DFT results

HfGeTi2O8 (P3)
functional: DFT-PBEsol
cell volume per atom: 24.4 A^3/atom

VWSi4 (C2/m)
functional: DFT (r2SCAN)
enthalpy of formation: -0.35 eV/atom

Ga3LuO6 (Cm)
functional: DFT-PBE
enthalpy of formation: -2.28 eV/atom

Al4GaSb5(010) surface (Imm2), 10.9 Å thick
functional: LAK
computed Eg (direct): 1.622 eV
expt.: Al0.8Ga0.2Sb (alloy, F-43m): band gap = 1.49 eV (300 K, cast ingot, p-type 8.6e17 to 2.8e18 cm-3, optical)

monoclinic silver carbonate(001) surface, 15.0 Å thick
functional: DFT (r2SCAN)
remark: doubtful: it includes the strain energy of another functional's geometry
surface energy per unit area: 0.49 J/m^2

η-AuSn4 (Ccce), (110) surface, 8.6 Å film
functional: DFT (r2SCAN)
vacuum work function: 4.21 eV

CoNi2Si6 (Immm)
functional: vdW-DF-C09
electronic density of states near the Fermi level (within about 0.2 eV): 0.145 states/eV per atom

IrSb3 (iridium triantimonide) (Im-3), neutral Sb vacancy, 32-atom supercell, Sb-rich conditions
functional: DFT-PBEsol
E_form: 3.86 eV

CrTi2N3 (Immm)
functional: DFT-PBEsol
unit cell dimension a: 2.953 Å
lattice parameter b: 4.172 Å
unit-cell edge length c: 8.762 Å
mass per unit volume: 5.837 g cm⁻³
average nearest-neighbor distance ⟨dNN⟩: 2.055 Å
Cr–neighbour distance averaged over the 6 closest atoms: 2.069 Å

SrTa3C6 (R3m)
functional: PET-MAD-S 1.6 (machine-learned potential)
shear modulus (VRH average): 37.90 GPa
VRH-averaged elastic modulus E: 106.0 GPa
elastic tensor component C11: 292.6 GPa
elastic tensor component C12: 149.8 GPa
elastic tensor component C13: 126.1 GPa
elastic tensor component C33: 214.3 GPa

GeSi3 (P2/m)
functional: DFT-PBEsol
unit cell dimension a: 6.393 Å
lattice parameter b: 3.879 Å
unit-cell edge length c: 6.695 Å

WC-type zirconium monosulfide(11-20) surface, 8.6 Å thick
functional: DFT-PBEsol
remark: doubtful: it includes the strain energy of another functional's geometry
surface energy per unit area: 1.91 J/m^2

In4NP2As(11-20) surface (R3m), 8.2 Å thick
functional: DFT-PBE
conduction band minimum below the vacuum level: 4.44 eV

CsCl-type CsI (Pm-3m), (110) surface, 19.1 Å film
functional: DFT-PBE
remark: doubtful: it includes the strain energy of another functional's geometry
surface energy per unit area: 0.09 J/m^2

NbTa3C4 (Cmmm)
functional: DFT (r2SCAN)
unit cell dimension a: 6.323 Å
lattice parameter b: 8.923 Å
unit-cell edge length c: 3.160 Å

Pb2ZrTiO6 (PZT 50/50) (Pmm2), Ta replacing Zr, 1 in every 4 substituted
functional: DFT-PBE
unit cell dimension a: 4.039 Å
lattice parameter b: 8.028 Å
unit-cell edge length c: 4.343 Å
avg. dopant–NN distance (5 neighbors): 1.978 Å
relative variation of the volume per atom: -2.344 %

AlSc3N4(11-20) surface (R-3m), 6.2 Å thick
functional: DFT-PBE
computed band gap: 1.10 eV

MgO (magnesium oxide) (R-3m), neutral O vacancy, -2.4% biaxial (111) strain, 32-atom supercell, Mg-rich conditions
functional: DFT-PBE
E_form: 1.33 eV

In3GaP4 (Amm2), Al substituting for Ga, 1 in 4
functional: DFT-PBEsol
unit cell dimension a: 4.077 Å
lattice parameter b: 8.168 Å
unit-cell edge length c: 11.55 Å
avg. dopant–NN distance (4 neighbors): 2.413 Å
relative variation of the volume per atom: 0.034 %

HfTiGe2Si2 (F222), (110) surface, 8.6 Å film
functional: DFT-PBEsol
vacuum work function: 4.15 eV

In3P2Sb (P3m1), Ge substituting for Sb, 1 in 4
functional: DFT-PBEsol
remark: doubtful: the moment doesn't fit the electron count, so bands are partly filled on this k-mesh
computed gap between the highest occupied and lowest unoccupied levels: 0.000 eV

VNb2Ta3N6 (P31m)
functional: PET-OMAD-S (machine-learned potential)
enthalpy of formation: -1.29 eV/atom

MoTaGe2Si2(100) surface (C2/m), 16.3 Å thick
functional: DFT-PBEsol
electronic density of states near the Fermi level (within about 0.2 eV): 0.483 states/eV per atom

monoclinic AlGaO3 (C2/m), Ti replacing Ga, x_Ti = 25%
functional: DFT-PBEsol
unit cell dimension a: 12.13 Å
lattice parameter b: 3.031 Å
unit-cell edge length c: 5.738 Å
avg. dopant–NN distance (6 neighbors): 2.043 Å
relative variation of the volume per atom: 1.523 %